DFT results

formula; symmetry; system; theory; remark; non-radiative electron-capture barrier by Marcus theory, starting from charge state +2 [eV]; classical barrier to hole trapping by the defect in charge state +1, from configuration-coordinate curves [eV]; Marcus hole-capture barrier, q = +1 [eV]
Ga1 In1 O4 Zn1; P2/m, no. 10; Si_Ga–v_O, with an ordered cation distribution, O site with local environment 2 Ga + 2 Zn, mean neighbour distance 1.99 Å, net spin moment 1 μB when the charge is +2 and 0 μB when it is +1, in a metastable geometry when it is +2; HSE06; "one charge is never the lowest (negative U); the pair isn't bound at some charges; such barriers missed their lab check, and real ones can be far lower"; 0.00; 0.03; 0.04